MACE-MPA-0 (machine-learned potential) run on YPtPdIn (No. 186) finished: formation energy = -0.9 eV per atom
PBEsol run on Ti2Al2N (No. 166) finished: density of states within about 0.4 eV of the Fermi level = 0.544 states/eV per atom
SG4 run on Cu2GeSTe2 (Imm2) finished: density of states within about 0.4 eV of the Fermi level = 0.320 states/eV per atom
PBEsol+DMFT run on Mg4Co2Zn3Cd3 (No. 166), (1,1) superlattice finished: largest lasting moment of a d shell in the paramagnet = 0.357 μB, largest instantaneous moment of a d shell = 1.370 μB, mass enhancement of the quasiparticles = 1.473
optB88-vdW run on HfIr (No. 123) finished: volume = 17 Å³ per atom
r2SCAN run on CaLaCu2Si2Ge2 (No. 38), (1,1) superlattice finished: volume = 19 Å³ per atom
r2SCAN run on K2Ga2O2TeS (No. 25), (3,3) superlattice finished: volume = 23 Å³ per atom
BLYP run on HgGeBiSb (I212121), 1 + 1 superlattice finished: density of states within about 0.4 eV of the Fermi level = 0.172 states/eV per atom
WC run on Ti2FeIr (No. 225) finished: net magnetic moment = 0.2 μB per atom
HSE06 run on SrCaMgH6 (No. 156), (1,1) superlattice finished: volume = 11 Å³ per atom
r2SCAN run on HfTiCr4 (No. 216), (1,1) superlattice finished: volume = 14 Å³ per atom
r2SCAN run on chalcopyrite ZnSnAs2 finished: formation energy = -0.3 eV per atom [experiment: formation enthalpy = -58.6 kJ/mol]
PBEsol run on K2CeI5Br (No. 8) finished: formation energy = -1.5 eV per atom
PET-OMat-S (machine-learned potential) run on SrZnIn2Sn (No. 107) finished: volume = 28 Å³ per atom
PET-MAD-S 1.6 (machine-learned potential) run on TiRh4Cd2Al (No. 123) finished: elastic constant C44 = 71.38 GPa, highest zone-centre vibration of the computed cell = 278.4 cm⁻¹, Poisson's ratio (Hill average) = 0.335, longitudinal speed of sound in a polycrystal = 5.158 km/s, transverse speed of sound in a polycrystal = 2.569 km/s, elastic Debye temperature = 347.2 K
LDA run on Ti4Co (No. 87) (remark: doubtful: it includes the strain energy of another functional's geometry) finished: formation energy = -0.2 eV per atom
r2SCAN run on CuHg2BSe2S2 (No. 5), (1,1) superlattice finished: density = 6.919 g/cm³, mean distance to the nearest neighbour = 2.178 Å, lattice constant a = 8.010 Å, lattice constant b = 10.43 Å, lattice constant c = 5.658 Å, β of the conventional cell = 134.9 °
HSE12s run on Ir2Co3Ni3 (Pmn21), 2 + 2 superlattice finished: net magnetic moment = 1.4 μB per atom
GLLB-SC run on Ba2SrMgS4 (No. 10) finished: hole mass (harmonic mean over directions) = 0.674 m_e
PBEsol run on Hf2Zr2C2SeS (No. 156), (2,2) superlattice finished: formation energy = -1.4 eV per atom
v2-sregTM run on Hf3Zr3MnInBi (P-6), 1 + 1 superlattice finished: density of states within about 0.4 eV of the Fermi level = 0.972 states/eV per atom
PBEsol+DMFT run on NdCo2In (Pmma) (remark: doubtful: differences from other cells or methods may come from unequal k-meshes, smearings or other settings) finished: mass enhancement of the quasiparticles = 1.850
PET-OMAD-S (machine-learned potential) run on Ti2Rh (No. 12) finished: formation energy = -0.5 eV per atom
HSE06 run on BaSrO2 (No. 164), (2,2) superlattice finished: volume = 19 Å³ per atom